amorphous InGaZnO4 of low density (5.24 g/cm³), Ga atom (neighbours O at 1.86, 1.86, 1.91 and 1.92 Å; nearest metal Ga at 2.97 Å; 5.27 Å from the defect) at an O vacancy (charge +1; the missing O was bonded to 1 In and 2 Zn; nearest metals Zn at 1.7 Å, In at 2.2 Å, Zn at 2.3 Å, Zn at 3.7 Å and In at 4.0 Å) | LAK on r2SCAN geometries (remark: a learned potential made the glass; this form is never the stable one in HSE06) | net s spin on the atom (in its PAW sphere): 0.001 electrons | net p spin on the atom (in its PAW sphere): 0.001 electrons | net d spin on the atom (in its PAW sphere): 0.001 electrons